Simulation summary

| Crystal | Symmetry | Case | Theory | Remark | Result |
|---|---|---|---|---|---|
| CsAgF3(100) surface | #140 | t_film = 6.3 Å | r2SCAN meta-GGA | - | average DOS within approximately ±0.2 eV of the Fermi level 0.197 states/eV per atom |
| C40 NbSi2 | P6222 | - | GGA-PBE | - | average DOS within approximately ±0.2 eV of the Fermi level 0.387 states/eV per atom |
| face-centered cubic Ac | - | - | r2SCAN meta-GGA | - | average DOS within approximately ±0.2 eV of the Fermi level 1.882 states/eV per atom |
| Ta2MoCN2(010) surface | #38 | t_film = 4.5 Å | GGA-PBEsol | - | average DOS within approximately ±0.2 eV of the Fermi level 0.982 states/eV per atom |
| Pt3Se2Te4 | #8 | - | GGA-PBE | - | average DOS within approximately ±0.2 eV of the Fermi level 0.337 states/eV per atom |
| Al2Ru(110) surface | #225 | t_film = 10.2 Å | optB88-vdW | - | average DOS within approximately ±0.2 eV of the Fermi level 0.449 states/eV per atom |
| HfZrSe2Te2 | #10 | two-dimensional (2D) nanosheet, 1-layer | rVV10 | - | average DOS within approximately ±0.2 eV of the Fermi level 0.147 states/eV per atom |
| TaWS2Te2 | #8 | two-dimensional (2D) nanosheet, 1-layer | vdW-DF-cx | - | average DOS within approximately ±0.2 eV of the Fermi level 0.713 states/eV per atom |
| NbWO4 | #65 | - | r2SCAN meta-GGA | - | average DOS within approximately ±0.2 eV of the Fermi level 0.473 states/eV per atom |
| CaSi | - | thin (001)-oriented layer, ca. 8 Å thick, outermost calcium exchanged for barium | GGA-PBEsol | - | average DOS within approximately ±0.2 eV of the Fermi level 0.520 states/eV per atom |
| HfZrCN(110) surface | #123 | t_film = 9.2 Å | GGA-PBEsol | doubtful: the k-mesh, or the interpolation on it, may be too coarse | average DOS within approximately ±0.2 eV of the Fermi level 0.202 states/eV per atom |
| SiC(10-10) surface | #194 | t_film = 12.4 Å | LDA (VWN) | - | average DOS within approximately ±0.2 eV of the Fermi level 0.355 states/eV per atom |
| B31 NiSi(001) surface | - | t_film = 11.0 Å | GGA-PBE | - | average DOS within approximately ±0.2 eV of the Fermi level 0.369 states/eV per atom |
| TiSi(110) surface | #225 | t_film = 10.7 Å | GGA-PBEsol | - | average DOS within approximately ±0.2 eV of the Fermi level 0.771 states/eV per atom |
| B2 CoAl | #221 | - | LDA (VWN) | - | average DOS within approximately ±0.2 eV of the Fermi level 0.432 states/eV per atom; average v_F 3.239 10⁵ m/s |
| ZrTiSi2(100) surface | #31 | t_film = 7.4 Å | r2SCAN meta-GGA | - | average DOS within approximately ±0.2 eV of the Fermi level 0.523 states/eV per atom |
| NbCo3(0001) surface | #194 | t_film = 4.1 Å | GGA-PBEsol | - | average DOS within approximately ±0.2 eV of the Fermi level 2.017 states/eV per atom |
| LaMn2Si2 | I4/mmm | (101) surface, 7.5 Å film | GGA-PBE | - | average DOS within approximately ±0.2 eV of the Fermi level 0.828 states/eV per atom; spin polarisation near the Fermi level -5.31 %; maximum site-projected spin moment 2.616 μB |
| Cu2STe | P4mm | sheet, 1 layer | DFT-LDA | doubtful | average DOS within approximately ±0.2 eV of the Fermi level 0.432 states/eV per atom |
| rock-salt AlAs(001) surface | #225 | t_film = 15.8 Å | LDA (VWN) | - | average DOS within approximately ±0.2 eV of the Fermi level 0.452 states/eV per atom |
| WMo3(110) surface | #67 | t_film = 3.9 Å | GGA-PBE | - | average DOS within approximately ±0.2 eV of the Fermi level 1.223 states/eV per atom |
| Zr2CN | P4/mmm | - | DFT-LDA | - | average DOS within approximately ±0.2 eV of the Fermi level 0.249 states/eV per atom; average v_F 8.090 10⁵ m/s |
| LuSe | - | thin (110)-oriented layer, ca. 10 Å thick, outermost lutetium exchanged for lead | GGA-PBEsol | - | average DOS within approximately ±0.2 eV of the Fermi level 0.472 states/eV per atom |
| NbW2Mo3 | C2/m | - | r²SCAN+SOC | - | average DOS within approximately ±0.2 eV of the Fermi level 0.448 states/eV per atom |